DFT results

## Nb4SiC3 MAX phase, (10-12) surface plane
r2SCAN+rVV10 results
surface energy σ: 2.50 J/m^2

## TlBS2 [R-3c, rhombohedral], (10-11) surface plane
r2SCAN+rVV10 results
surface energy σ: 0.22 J/m^2

## scandium niobium germanide Sc2Nb3Ge3 [Amm2, orthorhombic], (010) surface plane
DFT-r2SCAN results
surface energy σ: 1.81 J/m^2

## TcCo2Ga4 intermetallic [P4/mmm, tetragonal], (112) surface plane
DFT-r2SCAN results
surface energy σ: 1.41 J/m^2

## niobium silicide Nb5Si3 [I4/mcm, tetragonal], (101) surface plane
DFT-r2SCAN results
surface energy σ: 2.27 J/m^2

## Mg(SCN)2 [C2/m, monoclinic], (11-2) surface plane
DFT-r2SCAN results
surface energy σ: 0.13 J/m^2

## hafnium iridium germanide Hf2IrGe [P21/m, monoclinic], (001) surface plane
DFT-r2SCAN results
surface energy σ: 1.71 J/m^2

## Sm-type Li, (11-20) surface plane
r2SCAN+rVV10 results
surface energy σ: 0.54 J/m^2

## TaZn2 [P63/mmc], (11-22) surface
DFT-r2SCAN results
surface energy σ: 2.22 J/m^2

## BaTe2O6 [Cmcm, orthorhombic], (130) surface plane
DFT-r2SCAN results
surface energy σ: 0.77 J/m^2

## cadmium aluminum bismuth telluride CdAlBiTe [R3m, rhombohedral], (11-20) surface plane
DFT-r2SCAN results
surface energy σ: 0.35 J/m^2

## barium hafnium sulfide Ba2HfS4 [I4/mmm, tetragonal], (100) surface plane
r2SCAN+rVV10 results
surface energy σ: 0.67 J/m^2